Calculated properties

* Al3CuNiPdZr3 [P-6], -0.75% biaxial strain in the (11-20) plane: PBEsol DOS within ~0.2 eV of E_F 0.580 states/eV per atom, strain energy 1.252 meV/atom, average in-plane normal stress (+ tensile, − compressive) -1.703 GPa
* CRe2Si2Y2 [C2/m]: LDA DOS within ~0.2 eV of E_F 0.553 states/eV per atom